First-principles data

Within HSE06@PBE, a sheet of PtSSe (same cell size and shape as SnSSe) is found to have a computed band gap of 1.92 eV. Within HSE06 hybrid DFT, rhombohedral potassium niobate (R3m) is found to have a computed band gap of 3.54 eV. monoclinic In2GaAl3As6 (Cm) was studied in PBE0@PBE, where its computed band gap equals 1.78 eV. SnSi2Ge3 (P3m1) (+1% biaxial strain in the (0001) plane) was studied in optB88-vdW, where its computed band gap equals 0.00 eV.